orthorhombic Cu3Ge, (010) slab, a half-occupied layer of Cu termination above CuGe by r2SCAN => half the trace of the surface stress tensor (tensile positive) 1.1 N/m
thortveitite-type Mn2V2O7, (110) slab, O termination above O and Mn by r2SCAN+U => half the trace of the surface stress tensor (tensile positive) 1.9 N/m
alpha-UO2(OH)2, (111) slab, H termination above O by r2SCAN+rVV10 => half the trace of the surface stress tensor (tensile positive) 1.3 N/m
Hg2CdSe2S in Cmc21, (110) slab, HgCdSeS termination above Hg2Se2 by r2SCAN+rVV10 => half the trace of the surface stress tensor (tensile positive) 0.3 N/m
Ba4HfO6 in R-3c, (01-12) slab, a half-occupied layer of Ba termination above O by r2SCAN => half the trace of the surface stress tensor (tensile positive) 0.5 N/m
ZrCoSn in P-62m, (10-10) slab, a half-occupied layer of ZrCoSn termination above Sn by r2SCAN => half the trace of the surface stress tensor (tensile positive) 1.6 N/m
Sc5AsSe4 in Immm, (001) slab, ScSe termination above Se by r2SCAN => half the trace of the surface stress tensor (tensile positive) 1.4 N/m
PrCuPb in P63/mmc, (11-24) surface, ending in PrCuPb over PrCuPb by r2SCAN => half the trace of the surface stress tensor (tensile positive) 0.7 N/m
trigonal Te in P3121, (10-10) slab, Te termination above Te and Te by r2SCAN+rVV10 => half the trace of the surface stress tensor (tensile positive) 0.4 N/m
La2IrGa10 in I4/mmm, (101) slab, Ga termination above Ga, Ga, Ga and La by r2SCAN => half the trace of the surface stress tensor (tensile positive) 2.2 N/m
bcc Hf, (100) slab, Hf termination above Hf by r2SCAN => half the trace of the surface stress tensor (tensile positive) 2.9 N/m
NaNbN2 in R-3m, (10-17) surface, ending in half a plane of Na over N by r2SCAN => half the trace of the surface stress tensor (tensile positive) -0.2 N/m
Mg2InN in P63/mmc, (10-11) surface, ending in half a plane of N over In by r2SCAN => half the trace of the surface stress tensor (tensile positive) 0.2 N/m
Ba6Si2O in P21/c, (001) slab, a half-occupied layer of O termination above 2 Ba by r2SCAN => half the trace of the surface stress tensor (tensile positive) 0.0 N/m
Zn(BF4)2 in C2/c, (110) slab, F termination above B by r2SCAN+rVV10 => half the trace of the surface stress tensor (tensile positive) 0.0 N/m
SrPdAs in P63/mmc, (10-12) slab, PdAs termination above 2 Sr by r2SCAN => half the trace of the surface stress tensor (tensile positive) 0.4 N/m
Zr2VMo3 in R-3m, (0001) slab, a half-occupied layer of V termination above Zr by r2SCAN => half the trace of the surface stress tensor (tensile positive) 1.5 N/m
NiV2O6·4H2O in C2/c, (100) slab, O termination above VH by r2SCAN+U => half the trace of the surface stress tensor (tensile positive) 1.2 N/m
Ba2AgAu4Sb3 in P-4m2, (112) slab, AuSb termination above Ba2AgAu2Sb by r2SCAN+rVV10 => half the trace of the surface stress tensor (tensile positive) 0.6 N/m
VAu2 in Immm, (011) slab, a half-occupied layer of V termination above Au by r2SCAN => half the trace of the surface stress tensor (tensile positive) 0.3 N/m
PbLa3I3 in I4132, (110) slab, a half-occupied layer of La2I4 termination above PbLa3I3 by r2SCAN+rVV10 => half the trace of the surface stress tensor (tensile positive) 0.1 N/m
Ho2Pd2In in P4/mbm, (110) slab, a half-occupied layer of In termination above Ho by r2SCAN => half the trace of the surface stress tensor (tensile positive) 1.1 N/m
TlLuSe2 in R-3m, (01-12) slab, Se termination above TlLu by r2SCAN+rVV10 => half the trace of the surface stress tensor (tensile positive) 0.2 N/m
TlCu4Se3 in P4/mmm, (102) surface, ending in Cu over Cu and Se by r2SCAN => half the trace of the surface stress tensor (tensile positive) 0.0 N/m
ScAlCO in R-3m, (10-11) surface, ending in half a plane of Sc over O by r2SCAN => half the trace of the surface stress tensor (tensile positive) 0.6 N/m
Heusler Ni2ZrIn in Fm-3m, (110) slab, Ni2ZrIn termination above Ni2ZrIn by r2SCAN => half the trace of the surface stress tensor (tensile positive) 2.6 N/m
FeB-type YPt, (100) slab, Y termination above Pt by r2SCAN => half the trace of the surface stress tensor (tensile positive) 1.5 N/m
Zn2Ni3O8 in P63mc, (10-10) slab, a half-occupied layer of O termination above O by r2SCAN+U => half the trace of the surface stress tensor (tensile positive) 1.3 N/m
MgCo2S4 in Fd-3m, (111) slab, a half-occupied layer of Co termination above Mg by r2SCAN => half the trace of the surface stress tensor (tensile positive) -0.3 N/m
Zr3NbC4 in R-3m, (01-12) slab, a half-occupied layer of Zr termination above 2 C by r2SCAN => half the trace of the surface stress tensor (tensile positive) 0.3 N/m
Sc3Zr2Co2 in C2/m, (20-1) slab, Zr termination above Sc by r2SCAN => half the trace of the surface stress tensor (tensile positive) -0.3 N/m
LuPS4 in P21/c, (010) slab, a half-occupied layer of S termination above a half-occupied layer of S, Lu, PS, 2 S, PS, Lu, 2 S, 2 S and Lu by r2SCAN+rVV10 => half the trace of the surface stress tensor (tensile positive) -0.2 N/m